DFT results

## TmAu3 (Pmmn)
r²SCAN results
formation enthalpy: -0.79 eV/atom

## Ca<sub>2</sub>RuGe<sub>2</sub> (C2/m, monoclinic)
r²SCAN results
formation enthalpy: -0.63 eV/atom

## C2H8I3N (Pccn)
r2SCAN+rVV10 results
formation enthalpy: -0.26 eV/atom

## ZnV2O4 (P1)
r2SCAN+U results
formation enthalpy: -2.24 eV/atom

## Ca4Au (Pm-3m)
r²SCAN results
formation enthalpy: -0.34 eV/atom

## SrLaCu<sub>4</sub> (Pmmm, orthorhombic)
r²SCAN results
formation enthalpy: -0.10 eV/atom

## CsTi<sub>5</sub>Se<sub>8</sub> (C2/m, monoclinic)
r²SCAN results
formation enthalpy: -1.42 eV/atom

## Y<sub>5</sub>Al<sub>4</sub> (C2/m, monoclinic)
r²SCAN results
formation enthalpy: -0.41 eV/atom

## La<sub>2</sub>C<sub>2</sub>Bi (C2/c, monoclinic)
r²SCAN results
formation enthalpy: -0.63 eV/atom

## CrMo<sub>2</sub>Te<sub>2</sub>Se<sub>4</sub> (Pc, monoclinic)
r2SCAN+rVV10 results
formation enthalpy: -0.55 eV/atom

## Mn<sub>3</sub>NiPt<sub>12</sub> (P4/mmm, tetragonal)
r²SCAN results
formation enthalpy: -0.40 eV/atom

## PdPtBi4 (P4/mmm)
r2SCAN+rVV10 results
formation enthalpy: -0.21 eV/atom

## Ti<sub>4</sub>WC<sub>5</sub> (R-3m, rhombohedral)
r²SCAN results
formation enthalpy: -0.80 eV/atom

## Ba<sub>3</sub>Th<sub>2</sub>UN<sub>6</sub> (C2/m, monoclinic)
r²SCAN results
formation enthalpy: -1.41 eV/atom

## VPd<sub>14</sub>Ga (P4/mmm, tetragonal)
r²SCAN results
formation enthalpy: -0.20 eV/atom

## LaMg8Ir4 (I4/mmm)
r²SCAN results
formation enthalpy: -0.35 eV/atom